Calculated properties

With r2SCAN+rVV10, we obtain for ordered Ge0.4Si0.6Se (space group Immm) a calculated band-gap energy of 0.0 eV.
Calculations on a (001)-oriented surface of KNaMoO4 (space group Pnma) with DFT (r2SCAN) yield an ionization potential (IP) of 6.1 eV.
Calculations on Fe3V2O8 (space group P-1) with r2SCAN+U yield a maximum magnetic moment on an individual atom of 3.96 μB and a net magnetization of 0.26 T.
With r2SCAN+rVV10, we obtain for the (0001) surface of BiCuP2Se6 (space group R-3) a specific surface energy of 0.1 J m-2.
Calculations on HfTiMn3Si (space group P63mc) with DFT (r2SCAN) yield a crystallographic density Dx of 8.09 g/cc, an E_hull (compound itself excluded from the hull) of 35 meV atom⁻¹, an E_coh of 4.63 eV per atom and a total DOS at the Fermi energy of 0.59 per eV per atom.
Calculations on BaTi2O4 (space group P-1) with r2SCAN+U yield a ΔHf of -3.2 eV per atom.
With DFT (r2SCAN), we obtain for BeMnF6 (space group Cc) (remark: the magnetic order is undecided) an energy gain of the FM state over the most stable alternative spin configuration of 0.0 meV per magnetic atom.
With r2SCAN+rVV10, we obtain for CaCdSnGeTe4 (space group Pmmm) a net magnetization of 0.0 μ_B/atom.
With DFT (PBEsol), we obtain for Nb4Mn6ZnGa (space group P-3m1) a calculated band-gap energy of 0.0 eV.
With DFT (PBEsol), we obtain for Fe3AgAl2B3 (space group Cmcm) (remark: the magnetic order is undecided) a maximum magnetic moment on an individual atom of 1.16 μB, a net magnetization of 0.43 T, an unsigned degree of spin polarisation at EF of 10 % and an energy gain of the FM state over the most stable alternative spin configuration of 0.0 meV per magnetic atom.
Calculations on Mo2Mn4Al3C3 (space group Cmcm) (j: 0.72, double counting: fixed, bands: r2scan, kelvin: 600) with r2SCAN+DMFT at 600 K with J = 0.72 eV and a fixed double counting yield a proportion of states on the magnetic ions at the poorer edge of the DMFT band gap, defined as 0 if the gap is absent or set by a broad band of 0.00 %.
With DFT (r2SCAN), we obtain for Zn2ZrGeN4 (space group P21/c) a volume of 13 Å³/atom.
With DFT (r2SCAN), we obtain for ordered Ge0.5Si0.5H (space group P213) a ΔHf of 0.1 eV per atom.
With DFT (r2SCAN), we obtain for La4Zn5P (space group P21/m) a crystallographic density Dx of 6.15 g/cc, an E_hull (compound itself excluded from the hull) of 34 meV atom⁻¹, an E_coh of 3.28 eV per atom and a total DOS at the Fermi energy of 0.85 per eV per atom.
Calculations on FeHf2ZrN5 (space group C2/m) with DFT (r2SCAN) yield a crystallographic density Dx of 8.32 g/cc, an E_hull (compound itself excluded from the hull) of 60 meV atom⁻¹ and an E_coh of 6.64 eV per atom.
Calculations on Co4B2H (space group I-42m) with DFT (r2SCAN) yield a calculated band-gap energy of 0.0 eV.